monoclinic ZrO$_2$, nearest-neighbor $\mathrm{N_{O}}$–$\mathrm{Nb_{Zr}}$ pair, charge -1, spin 1/2, on the O site with 4 Zr at a mean 2.21 Å, about C1 symmetry, nucleus: Zr with 6 O at 2.07 to 2.31 Å and 1 N at 2.19 Å, 3.34 Å from the atom with the most spin by HSE (remark: hardly checked against measurements for such a metal; the isotropic part is numerically unsure by about 3 MHz; the isotropic part lacks core polarization) -> isotropic hyperfine parameter a for zirconium-91 -5.20 MHz